DFT results

| crystal | symmetry | case | theory | remark | result |
|---|---|---|---|---|---|
| Cu2InAlS4 | I-42m | (100) surface, 13.5 Å film | HSE06 | - | ionisation energy 5.4 eV |
| orthorhombic MnWO4 (manganese tungsten oxide) | #63 | neutral oxygen self-interstitial, periodic cell with 36 atoms | r2SCAN | not the ground state | net spin magnetic moment per cell 28 μ_B; largest on-site spin moment 4.270 μ_B |
| tetragonal Ca2ScPt7P3 | #119 | neutral neon interstitial, vs. pure elements, 26 atoms/cell | r2SCAN | - | E_f 2.7 eV |
| orthorhombic RbH2OF | #62 | (010) slab, thickness t = 6.2 Å | PET-OMat-S (machine-learned potential) | - | surface energy γ 0.2 J/m2 |
| monoclinic Mo5Ge3 | #15 | - | LDA | - | density of states within about 0.4 eV of the Fermi energy 0.689 states/eV per atom |
| monoclinic Ca2Pd6Sb | #12 | (100) slab, thickness t = 14.2 Å | PBEsol | - | surface energy γ 1.2 J/m2 |
| tetragonal W6Mo | #139 | (101) slab, thickness t = 9.4 Å | r2SCAN+SOC | - | calculated energy gap 0.0 eV |
| trigonal SrHfB2C2 | #164 | - | LDA | - | density of states within about 0.2 eV of the Fermi energy 0.159 states/eV per atom |
| Fe4Rh5Cu | P4/mmm | (101) surface, 5.8 Å film | HISS | - | net magnetic moment μ 2.0 μB/atom |
| Ti2Nb8Ge3Si3 | P1 | - | r2SCAN+D3(BJ)-ATM+SOC | - | density of states within about 0.4 eV of the Fermi energy 0.618 states/eV per atom |
| tetragonal FeCo2Pt3Ni2 | #99 | (110) slab, thickness t = 3.8 Å | r2SCAN | - | electron work function 5.0 eV |
| trigonal Cd5ZnSe6 | #156 | neutral missing selenium atom (site 6 of 6), vs. pure elements, 36 atoms/cell | r2SCAN | - | E_f 3.2 eV |
| trigonal LuPtSn | #157 | neutral missing lutetium atom, periodic cell with 27 atoms | HSE06 | - | density of states within about 0.4 eV of the Fermi energy 0.364 states/eV per atom |
| hexagonal UCoAl | #189 | - | PBEsol+SOC | doubtful: the run may have ended in a false, metastable or unconverged electronic or spin state | net magnetic moment μ 0.0 μB/atom |
| monoclinic NiAg4Al5 | #6 | silicon incorporated on the aluminum sublattice (site 1 of 5), 1/20 substitution | r2SCAN | - | density of states within about 0.4 eV of the Fermi energy 0.270 states/eV per atom |
| monoclinic At2Br | #5 | - | r2SCAN+D3(BJ) | - | cell volume per atom 43 Å^3/atom |